Crystal & Symmetry & System & Method & Remark & Result & measured \\
\hline
Au2H2PCl & Pm & - & PBE+D3(BJ) & doubtful & hole effective mass m_h* harmonically averaged over directions 0.209 m_0 & - \\
orthorhombic W2MoO9 & Cmmm, orthorhombic & +0.75% shear, axes [001] and [010] & PBEsol & - & E_strain 0.152 meV/atom; τ 0.431 GPa & - \\
rutile germanium oxide & P4_2/mnm, tetragonal & - & PBEsol & - & E_form -1.76 eV/atom & formation enthalpy -580 kJ/mol (α, tetragonal) \\
tetragonal NaNbO3 & P4/mbm & +0.5% biaxial strain in the (100) plane & PBEsol & - & effective mass of electrons 0.40 m_0 & - \\
zinc blende hafnium(IV) carbide & - & - & PBE0@PBE & doubtful: the step to a band edge, which was taken from another method's bands, may not hold here & calculated electronic band gap 1.49 eV & - \\
BaAgMn2F7 & Imma & - & r²SCAN & - & net spin moment 0.00 μB per atom & - \\
orthorhombic CuPd5P2As2 & Fmm2, orthorhombic & biaxial ε_∥ = +1.2%, (010) plane & PBEsol & - & length of lattice vector a 7.775 Å; b-axis lattice constant 8.121 Å; c-axis length 11.13 Å; mass per unit volume 7.634 g/cm^3; avg. NN distance r_NN 2.381 Å; distance from copper to the closest atom in its first coordination shell 2.375 Å & - \\
tetragonal Hf2VSiO8 & P-4m2, tetragonal & 1.5 GPa & PBEsol & - & maximum site-projected spin moment 0.831 Bohr magnetons & - \\